MgYAlSi2 (P3m1); HSE03; bulk modulus K: 73 GPa
Ga<sub>5</sub>PAs<sub>2</sub>Sb<sub>2</sub> (Imm2, No. 44); PET-OMat-S (machine-learned potential); bulk modulus K: 55 GPa
RhCu<sub>7</sub> (P4/mmm, No. 123); PET-OMAD-S (machine-learned potential); bulk modulus K: 164 GPa
SnSi7C8 (P-4m2); PET-OMAD-S+D3(BJ) (machine-learned potential); bulk modulus K: 209 GPa
InGaAsBi (P3m1, No. 156); HSE12s; bulk modulus K: 51 GPa
Ba6Se3TeS2 (C2/m); DFT (PBEsol); bulk modulus K: 40 GPa
LiLa<sub>2</sub>AuO<sub>2</sub>Se<sub>2</sub> (P-4m2, No. 115); MACE-MPA-0 (machine-learned potential); bulk modulus K: 68 GPa
MgPb<sub>2</sub>SnSe<sub>2</sub>S<sub>2</sub> (P2/m, No. 10); MACE-MPA-0 (machine-learned potential); bulk modulus K: 51 GPa
Na3LaAc2Te6 (C2/m); DFT (PBEsol); bulk modulus K: 27 GPa
Mg<sub>2</sub>ScWSO<sub>5</sub> (P1, No. 1); PET-OMAD-S (machine-learned potential); bulk modulus K: 142 GPa
TiAuZnGa (Pmmm); DFT (PBEsol); bulk modulus K: 135 GPa
PbGe<sub>3</sub>O<sub>8</sub> (R-3, No. 148); MACE-MPA-0 (machine-learned potential); bulk modulus K: 183 GPa
MgLuPt2Al2 (P-3m1); MACE-MPA-0 (machine-learned potential); bulk modulus K: 101 GPa
Zr4Ti4Si3Ge (I4mm); PET-OMAD-S (machine-learned potential); bulk modulus K: 122 GPa
Cu<sub>3</sub>Ag<sub>3</sub>Al<sub>2</sub> (P-62m, No. 189); DFT (PBEsol); bulk modulus K: 128 GPa
Gd3YIr6Ga2 (R3m); SevenNet-l3i5 (machine-learned potential); bulk modulus K: 166 GPa